Calculations on YLuV2Se8 (space group I-4, #82) ((001) biaxial strain, ε = -0.75%) with PET-MAD-S 1.6 (machine-learned potential) yield a strain energy of 0.829 meV per atom and a mean in-plane stress σ_∥ (positive = tensile) of -0.716 GPa.
Calculations on V2Ni2GeSi (space group P4mm) with MACE-MPA-0 (machine-learned potential) yield a wavenumber of the lowest-lying optical phonon at the Brillouin zone centre (negative if imaginary) of 112.0 cm⁻¹.
Calculations on AgGaGeO4 (space group I-4) with HISS yield a calculated min. direct gap of 4.256 eV.
Calculations on InGa5AlSb7 (space group R3m, #160) with PET-MAD-S 1.6 (machine-learned potential) yield a G_VRH of 26.26 GPa, a Hill-averaged Young's modulus of 66.49 GPa, an elastic constant C11 of 86.91 GPa, an elastic constant C12 of 29.38 GPa, an elastic constant C13 of 24.59 GPa and an elastic constant C33 of 95.60 GPa.
Calculations on ordered In0.5Ga0.5Te (space group P4/mmm, #123) (P = 3 GPa) with DFT-HSE06 (remark: doubtful) yield an average band velocity magnitude at E_F of 8.311 10⁵ m/s.
Calculations on ScMo5 (space group P4/mmm, #123) with TPSS yield a mean atomic volume of 16 Å³/atom.
With DD-RSH-CAM+SOC, we obtain for CdTl2SiSe4 (space group I-42m) (on the lattice of MgTl2SiSe4) a calculated electronic band gap of 1.2 eV.
With DFT-PBEsol, we obtain for Ga2Se2S (space group Cm, #8) a polycrystalline shear wave velocity of 1.849 km s⁻¹ and a Debye characteristic temperature from elastic data of 206.9 K.
With DFT-r2SCAN, we obtain for Ga3BN2P2 (space group P-4m2, #115) a wavenumber of the lowest-lying optical phonon at the Brillouin zone centre (negative if imaginary) of 123.2 cm⁻¹.
Calculations on Si3Ge2Sn (space group I-4m2) (-1.2% uniaxial strain along [001]) with DFT-r2SCAN yield a lattice parameter along the a axis of 4.033 angstrom, a c lattice constant of 16.94 angstrom, a calculated density of 4.198 g cm⁻³, a nearest-neighbor distance averaged over all atoms of 2.433 angstrom, a shortest Sn–neighbor distance in the first coordination shell of 2.582 angstrom and a longest Sn–X distance (X = first-shell neighbor) of 2.582 angstrom.
Calculations on VMoSe3Te (space group P3m1, #156) (same cell size and shape as TaMoSe3Te) with DFT-r2SCAN yield a net magnetization of 0.2 μB per atom.
With DFT-r2SCAN, we obtain for CsRbAu2Te2Se4 (space group C2, #5) (-0.5% [100] uniaxial strain) a strain energy of 0.064 meV per atom and a uniaxial stress (tension positive) of -0.118 GPa.